compound; case; functional; remark; log10 of the net rate per site in s⁻¹ at 150 °C, ignoring competing reactions; log10 of the net rate per site in s⁻¹ at 250 °C, ignoring competing reactions; log10 of the net rate per site in s⁻¹ at 350 °C, ignoring competing reactions; log10 of the net rate per site in s⁻¹ at 450 °C, ignoring competing reactions
methylated amorphous SiO2 (a model of SiOCH), with 2.8 Si-CH3 and 1.4 OH per nm²; reaction O-H* + Ta(NMe2)5 → O-Ta(NMe2)4* + HNMe2 (Ta(NMe2)5 = pentakis(dimethylamido)tantalum), 1.45 nm² cell, gas at 10 Pa; transition-state theory on HSE06-D3(BJ)//r2SCAN+rVV10; "r2SCAN+rVV10 missed its lab check on sticking probabilities; one patch of a glass that a learned potential made; the slab may have a lower form"; 4.1; 4.1; 4.0; 3.9